Y3Co2Sn4 in P-6 by DFT-r2SCAN → theoretical energy band gap 0.00 eV
Ca2YS3 in P-3m1 by DFT-HSE06 → theoretical energy band gap 0.00 eV
CsRbMgI4 in I4mm by B1WC → theoretical energy band gap 3.67 eV
p-chloranil (C6Cl4O2), (001) in-plane biaxial strain of -0.75% by r2SCAN+rVV10 → theoretical energy band gap 1.46 eV
ScY4P5 in #87 by DFT-r2SCAN → theoretical energy band gap 0.00 eV
Bi2O3 (bismuth oxide) in #159, ε_biax = -3.6% in the (0001) plane, all other strains zero by DSH → theoretical energy band gap 2.34 eV [expt.: unstrained Bi2O3 (P21/c): band gap = 2.8 eV (approximate)]
Ir3B2 in Imma, -1% uniaxial strain along [001] by DFT-r2SCAN → theoretical energy band gap 0.00 eV
NiPtIr2 in #123 by DFT-HSE06 → theoretical energy band gap 0.00 eV
MoRh in Cmmm, on the lattice of NbRh by DFT-PBEsol → theoretical energy band gap 0.00 eV [expt.: unstrained MoRh (phase not stated): band gap = 0 eV (a metal, no gap)]
Ca2LuRuO6 in P4/mmm by DFT-HSE06 → theoretical energy band gap 0.00 eV
FeLuSrBaO6 in #216 by SCAN0 → theoretical energy band gap 2.53 eV
Mg4Nb2O9 in P63/m by evGW0@PBEsol → theoretical energy band gap 6.53 eV
Ga2Ir3Ti5 in #156 by mBEEF → theoretical energy band gap 0.00 eV
CoB (cobalt monoboride) in #141 by DFT-HSE06 → theoretical energy band gap 0.00 eV [expt.: CoB (Pnma): band gap = 0 eV (a metal, no gap)]
Sn2Se3 (tin sesquiselenide) in #166 by DFT (LDA) → theoretical energy band gap 0.00 eV
In4Sr4AsP3 in #6 by DFT-HSE06 → theoretical energy band gap 0.00 eV
PtPbO4 in #109 by TM → theoretical energy band gap 0.33 eV
1T-platinum disulfide, (10-10) in-plane biaxial strain of +2% by r2SCAN+D3(BJ) → theoretical energy band gap 0.71 eV [expt.: unstrained PtS2 (P-3m1): band gap = 0.95 eV]
orthorhombic-I ZrO2 in Pbca by DFT-r2SCAN → theoretical energy band gap 4.26 eV [expt.: ZrO2 (phase not stated): band gap = 5.8 eV (indirect)]
Cs2KRbMg2Cd2Sb4 in Fmm2 by DFT-HSE06 → theoretical energy band gap 0.82 eV
RbCs3OI2 in #71, ε_biax = +2% in the (001) plane, all other strains zero by HLE16 → theoretical energy band gap 2.44 eV
CaVO2 in C2/m by sX-LDA → theoretical energy band gap 3.22 eV
Si3Sn in #225 by r2SCAN-L → theoretical energy band gap 0.00 eV
TiTa2HfO8 in #10, under 7.5 GPa pressure by MS-PBEl → theoretical energy band gap 0.00 eV